Simulation summary

HfTiNi₄Al₂ (P6̄m2, No. 187) / DFT (r2SCAN) / volume-normalized absorption cross section of a small nanosphere in water (400–700 nm) 12 μm²/μm³ / volume-normalized absorption cross section of a small nanosphere in water (700–1350 nm) 6.4 μm²/μm³
Ti₂NiZn (P4mm, No. 99) / DFT (r2SCAN) / volume-normalized absorption cross section of a small nanosphere in water (400–700 nm) 12 μm²/μm³ / volume-normalized absorption cross section of a small nanosphere in water (700–1350 nm) 4.2 μm²/μm³
Y₃Pd₅Al (Imma, No. 74) / DFT (r2SCAN) / volume-normalized absorption cross section of a small nanosphere in water (400–700 nm) 22 μm²/μm³ / volume-normalized absorption cross section of a small nanosphere in water (700–1350 nm) 6.0 μm²/μm³
Mg2NiAg (P4/mmm) / DFT (r2SCAN) / volume-normalized absorption cross section of a small nanosphere in water (400–700 nm) 13 μm²/μm³ / volume-normalized absorption cross section of a small nanosphere in water (700–1350 nm) 5.6 μm²/μm³